Computed values

formula  space group  system  theory  remark  substitution energy [eV]
Zn3InGaO6  R3m  Sn substituting for In, 1 in 4  r2SCAN meta-GGA  doubtful  0.91
Sc2InN3  P-3m1  Pb substituting for In, under +3% of biaxial strain in the (0001) plane ({111} on the underlying cubic axes), 1 in 4  revPBE  doubtful: it includes the strain energy of another functional's geometry  2.37
LiPdGaCl6  P-31c, no. 163  substitutional cobalt on the gallium site, 1-in-4 replacement  MACE-MPA-0 (machine-learned potential)  -  1.84
Ge4Si3C3  Cm, no. 8  substitutional arsenic on the germanium site (site 3 of 4), 1-in-12 replacement  r2SCAN+D3(BJ)  doubtful: it includes the strain energy of another functional's geometry  1.31
α-Si3N4  P31c  Ge substituting for N (site 2 of 4), 1 in 16  revTPSS  doubtful: it includes the strain energy of another functional's geometry  6.76
In5P3As2  Cm  Sn substituting for In (site 3 of 3), 1 in 15  DFT (PBEsol)  doubtful  0.87
WTi3O8  Cmmm, no. 65  substitutional vanadium on the titanium site (site 1 of 2), 1-in-6 replacement  DFT (PBE)  -  1.60
AgMnPO4  P-1, no. 2  substitutional tin on the phosphorus site (site 1 of 2), 1-in-4 replacement  TPSS  doubtful: it includes the strain energy of another functional's geometry  3.42
Ga3AlN4  P3m1  C substituting for N (site 3 of 4), 1 in 16  DFT (PBE)  -  3.25
SrGaAl2As  P3m1, no. 156  substitutional germanium on the gallium site, 1-in-6 replacement  r2SCAN meta-GGA  -  -0.45
HfNbSnS6  P3m1, no. 156  substitutional chlorine on the sulfur site (site 5 of 6), 1-in-24 replacement  PBE+D3(BJ)  -  -0.66
SnSi2Ge3  P3m1, no. 156  substitutional aluminum on the tin site, 1-in-4 replacement  DFT-LDA  doubtful: it includes the strain energy of another functional's geometry  0.08
CdGa2GeN4  I-4, no. 82  substitutional silver on the cadmium site, doped at 1 in 4, biaxially strained by +1.5% in the (001) plane  PET-OMat-S (machine-learned potential)  -  1.87
In2AlAs3  P3m1, no. 156  substitutional germanium on the arsenic site (site 5 of 6), 1-in-24 replacement  DFT (PBE)  doubtful: it includes the strain energy of another functional's geometry  1.12
Mg2CdPAs  P3m1, no. 156  substitutional copper on the cadmium site, 1-in-6 replacement  DFT (PBE)  -  0.19
KBiTe2  R-3m  As substituting for Te, under -0.8% of biaxial strain in the (0001) plane, 1 in 14  r2SCAN meta-GGA  doubtful: it includes the strain energy of another functional's geometry  1.81
Na2CuP  Cmcm, no. 63  substitutional selenium on the phosphorus site, 1-in-8 replacement  MACE-MPA-0 (machine-learned potential)  -  -0.78
1T-TaSe2  P-3m1  Ti substituting for Ta, under -3% of biaxial strain in the (0001) plane, 1 in 9  PET-MAD-S 1.6 (machine-learned potential)  doubtful: it includes the strain energy of another functional's geometry  -1.19
SrPd2Ge2  I4/mmm, no. 139  substitutional platinum on the palladium site, 1-in-10 replacement  vdW-DF-cx  doubtful: it includes the strain energy of another functional's geometry  -0.11
Ga2S2Te  I41md, no. 109  substitutional tin on the gallium site, 1-in-12 replacement  DFT (PBEsol)  -  1.48
SnSiGe2  I-42d, no. 122  substitutional arsenic on the germanium site, 1-in-16 replacement  DFT (PBE)  doubtful  0.23
LiCrPBr  P3m1, no. 156  substitutional tellurium on the bromine site, 1-in-9 replacement  DFT (PBEsol)  -  1.38
Ga5AlN6  R3, no. 146  substitutional phosphorus on the nitrogen site (site 2 of 4), 1-in-24 replacement  DFT (PBEsol)  -  2.41
Sn3GeO8  Cmmm  Ga substituting for Sn (site 2 of 2), 1 in 6  DFT (PBEsol)  -  1.47